{"formula": "CHCHCHCHCHCHO* → CHCHCCHCHCHO* + H* on Rh(100)", "xc": "harmonic transition-state theory on r²SCAN+rVV10//rev-vdW-DF2", "remark": "the same calculation in rev-vdW-DF2 missed its lab check on barriers", "log10 of the forward rate constant in s⁻¹ (200 °C)": 9.8, "log10 of the forward rate constant in s⁻¹ (300 °C)": 10.3, "log10 of the forward rate constant in s⁻¹ (400 °C)": 10.7, "log10 of the backward rate constant in s⁻¹ (300 °C, per site at unit coverages)": 5.6}
{"formula": "the reaction NH3* → NH2* + H* on Ru(0001) precovered with 6.9 Cl per nm²", "case": "1.02 nm² cell", "xc": "harmonic transition-state theory on r²SCAN+rVV10//rev-vdW-DF2", "remark": "the same calculation in rev-vdW-DF2 missed its lab check on clean surfaces' barriers", "log10 of the forward rate constant in s⁻¹ (200 °C)": -2.9, "log10 of the forward rate constant in s⁻¹ (300 °C)": 0.0, "log10 of the forward rate constant in s⁻¹ (400 °C)": 2.1, "log10 of the backward rate constant in s⁻¹ (300 °C, per site at unit coverages)": 5.4, "log10 of the reaction probability per collision from the gas (300 °C, if the layer doesn't block it)": -6.2}
{"formula": "HCOOH(ads) → HCOO(ads) + H(ads) on Mo(321) at a N(CH3)2 precoverage of 3.6 nm⁻²", "case": "supercell area of 1.11 nm²", "xc": "harmonic transition-state theory on RPBE//rev-vdW-DF2", "log10 of the forward rate constant in s⁻¹ (200 °C)": 9.2, "log10 of the forward rate constant in s⁻¹ (300 °C)": 9.9, "log10 of the forward rate constant in s⁻¹ (400 °C)": 10.4, "log10 of the backward rate constant in s⁻¹ (300 °C, per site at unit coverages)": -2.9}
{"formula": "reaction Ir(EtCp)(chd)* → Ir(chd)* + (EtCp)* on Ir(211) precovered with 1.6 (EtCp) per nm²", "case": "1.82 nm² cell, chd: 1,3-cyclohexadiene", "xc": "harmonic transition-state theory on r²SCAN+rVV10//rev-vdW-DF2", "remark": "the same calculation in rev-vdW-DF2 missed its lab check on clean surfaces' barriers; an adsorbate's ring lies on the surface, and has nearly left its metal; the barrier may be far too high, as the path may not begin at the reactant's lowest pose; may be too fast, as any rise to the separated fragments isn't counted", "log10 of the forward rate constant in s⁻¹ (200 °C)": 4.6, "log10 of the forward rate constant in s⁻¹ (300 °C)": 6.2, "log10 of the forward rate constant in s⁻¹ (400 °C)": 7.3}